Calculated properties

Q: What does DFT (PBEsol) give for Al substituting for N in a TiN(001)/monoclinic ZrO$_{2}$(010)/TiN(001) stack carrying 5.5 extra O atoms per nm² (interface 1, 2.0 Å from the electrode's outermost plane, site with 5 Ti neighbours, 9.2×10¹³ per cm²) (remark: one site in one model; the defect moves or rebonds away from this site; includes another atom's leaving its site)?
A: The Q$_{Bader}$(Al) is 2.53 e.

Q: What does harmonic transition-state theory on r2SCAN+rVV10//rev-vdW-DF2 give for the reaction MoF$_{6}$* + Al* → MoF$_{5}$* + AlF* on the Mo(110) surface (remark: the same calculation in rev-vdW-DF2 missed its lab check on barriers; the barrier may be too low, as DFT didn't follow the whole path)?
A: The log10 of the backward rate constant in site⁻¹ s⁻¹ at 300 °C and unit coverages is -11.7.